r²SCAN on HSE06 geometries gives a lattice vacancy next to a substitutional oxygen dopant in diamond (C) (charge +1, spin 1/2, about Cs symmetry, nucleus: C with 4 C at 1.54 to 1.57 Å, 4.39 Å from the atom with the most spin, mean of 2 alike) (remark: may be spin-contaminated; in a test radical the isotropic part was over 25% off the all-electron value) an A<sub>iso</sub>(¹³C) of -21.7 MHz and an anisotropic ¹³C HFC A<sub>aniso</sub> (A∥ = A<sub>iso</sub> + 2A_aniso) of -3.50 MHz.
r²SCAN on HSE06 geometries gives boron at the carbon position next to aluminum at the silicon position in 4H-SiC (4H polytype, charge +1, spin 1/2, on the hexagonal site of Si and the quasi-cubic site of C, about Cs symmetry, nucleus: C with 4 Si at 1.89 to 1.91 Å, 2.85 Å from the atom with the most spin, mean of 2 alike) (remark: this charge is never the stable one; probably depends on the cell's size; a mean over unlike nuclei or directions; in a test radical the isotropic part was over 25% off the all-electron value) an A<sub>iso</sub>(¹³C) of 7.47 MHz and an anisotropic ¹³C HFC A<sub>aniso</sub> (A∥ = A<sub>iso</sub> + 2A_aniso) of 3.60 MHz.